DFT results

According to DFT (PBEsol), a neutral Ru vacancy in a sheet of Ag2RuBr6 (36-atom cell) has a distance between the outermost atomic planes of 3.339 Å, a mean outward relaxation of the nearest neighbours around the defect of 0.282 Å and a displacement d_max of the most displaced host atom of 0.354 Å.

According to DFT (r2SCAN), a neutral indium-site vacancy in a sheet of InSiS3 (30-atom supercell) has a distance between the outermost atomic planes of 8.374 Å, a mean outward relaxation of the nearest neighbours around the defect of -0.138 Å and a displacement d_max of the most displaced host atom of 0.540 Å.

At the hybrid DFT (HSE06) level, a lead dopant on a tin site (next to 4 S and 2 Se) in a sheet of Sn2HfS3Se3 (Pb doping level: 16.7%) shows a distance between the outermost atomic planes of 3.105 Å, a ⟨d⟩ from the doped site to its 6 NNs of 2.715 Å and an areal strain based on area per atom of 0.911 %.

According to DFT (r2SCAN), a neutral selenium-site vacancy (site 4 of 4) in a sheet of ordered Hf0.75Ti0.25Se2 (36-atom supercell) has a distance between the outermost atomic planes of 3.277 Å, a mean outward relaxation of the nearest neighbours around the defect of 0.381 Å and a displacement d_max of the most displaced host atom of 0.407 Å.

At the DFT (r2SCAN) level, Br substituting for Se (next to 3 Ta) in a sheet of VTaCSe2 (12.5% Br) shows a distance between the outermost atomic planes of 5.708 Å, a ⟨d⟩ from the doped site to its 3 NNs of 2.697 Å and an areal strain based on area per atom of 1.108 %.

According to rev-vdW-DF2, a two-dimensional crystal of 1T-PtSe2 (4 layers thick) (remark: doubtful) has a distance between the outermost atomic planes of 17.77 Å and a mean interlayer distance of 5.051 Å.

According to hybrid DFT (HSE06), a neutral tellurium antisite on the indium site in a sheet of InAuTe2 (32-atom supercell) has a distance between the outermost atomic planes of 3.784 Å, a mean outward relaxation of the nearest neighbours around the defect of 0.167 Å and a displacement d_max of the most displaced host atom of 0.476 Å.

According to DFT (PBEsol), a neutral cobalt antisite on the selenium site (site 3 of 6) in a sheet of Ta4Co2PdSe12 (38-atom supercell) has a distance between the outermost atomic planes of 5.286 Å, a mean outward relaxation of the nearest neighbours around the defect of 0.007 Å and a displacement d_max of the most displaced host atom of 0.445 Å.

At the DFT (PBEsol) level, a neutral selenium-site vacancy (site 3 of 4) in a sheet of ReNb3Se8 (36-atom supercell) shows a distance between the outermost atomic planes of 3.447 Å, a mean outward relaxation of the nearest neighbours around the defect of 0.162 Å and a displacement d_max of the most displaced host atom of 0.369 Å.

According to DFT (r2SCAN), a neutral antimony-site vacancy (site 3 of 3) in a sheet of Sb6STe8 (30-atom supercell) has a distance between the outermost atomic planes of 7.593 Å, a mean outward relaxation of the nearest neighbours around the defect of 0.020 Å and a displacement d_max of the most displaced host atom of 0.343 Å.

According to DFT (r2SCAN), a neutral sulfur-site vacancy (next to 1 Sn and 2 W) in a sheet of MoWSnS6 (27-atom supercell) has a distance between the outermost atomic planes of 3.308 Å, a mean outward relaxation of the nearest neighbours around the defect of 0.249 Å and a displacement d_max of the most displaced host atom of 1.532 Å.

At the DFT (r2SCAN) level, a neutral selenium antisite on the silicon site in a sheet of SiSbSe3 (30-atom supercell) shows a distance between the outermost atomic planes of 3.822 Å, a mean outward relaxation of the nearest neighbours around the defect of 0.184 Å and a displacement d_max of the most displaced host atom of 0.390 Å.